DFT results

1. aminated monoclinic HfO₂(001) with 3.8 × 10¹⁴ cm⁻² bridging NH₂ and 3.8 × 10¹⁴ cm⁻² bridging OH, reaction N-H* + HfCl4 → N-HfCl3* + HCl at a full inhibitor layer of butanethiol (bound by BuSH + NH2* → C4H9S* + NH3; 3.8 per nm²), less one molecule per cell,, 1.06 nm² of surface per supercell: optB88-vdW//r2SCAN+rVV10 (remark: not checked against measurements; the slab has a lower form) reaction energy (from the separated reactants to the separated products) -0.12 eV
2. clean Cu(111), reaction [C4H9S]* + CoCp(CO)2 → [C4H9S]Co(C5H5)(CO)* + CO (CoCp(CO)2 = dicarbonyl(cyclopentadienyl)cobalt) at a full inhibitor layer of butanethiol (bound by BuSH → C4H9S* + ½ H2; 6.1 per nm²), less one molecule per cell,, 1.48 nm² of surface per supercell: rev-vdW-DF2//r2SCAN+rVV10 (remark: not checked against measurements) reaction energy (from the separated reactants to the adsorbed products) 1.71 eV, reaction energy (from the separated reactants to the separated products) 1.53 eV